PBEsol predicts that an orthorhombic Pd1 Sn1 Zr1(010) slab in Pnma (4.5 Å slab) has a nearest-neighbor distance averaged over all atoms of 2.755 Å, a separation of the film's two opposite outermost atomic planes of 2.984 Å and a closest atom–atom distance of 2.741 Å.
r2SCAN predicts that a tetragonal Ag4 Ca5 Pd1(101) slab in P4/mmm (3.5 Å slab) has an electron work function of 3.11 eV.
r2SCAN gives tetragonal Ag2 Au2 Bi1 Sn1 in I4mm a length of lattice vector a of 4.182 Å and a c-axis lattice parameter of 14.59 Å.
HSE06 predicts that Sb substituting for In in chalcopyrite CuInSe2 in I-42d (10% Sb) (remark: doubtful: the step to a band edge, which was taken from another method's bands, may not hold here) has a calculated width of the largest electronic gap close to EF of 1.108 eV and a calculated ε(lowest unoccupied) − ε(highest occupied) of 1.108 eV. When undoped CuInSe2 (I-42d) is measured, the band gap is 1.0 eV.
PBEsol predicts that a rhombohedral Hg2 Se1 Te4 Zn3(11-20) slab in R3m (8.7 Å slab) has a valence band maximum below the vacuum level of 5.18 eV.
MACE-MPA-0 (machine-learned potential) gives a monoclinic Be1 Te2 Zn1(010) slab in Cm (10.3 Å slab) a γ_surf of 0.25 J/m^2.
r2SCAN predicts that the point defect Si_{As} (site 3 of 5) in monoclinic Al3 As5 In3 P1 in Pm (1 in every 10 substituted) has a substitution energy E_sub of 1.80 eV.
optB88-vdW gives TiMo2NbTe3Se5 in Pm (remark: doubtful: it includes the strain energy of another functional's geometry) a ΔEf of -0.62 eV atom⁻¹.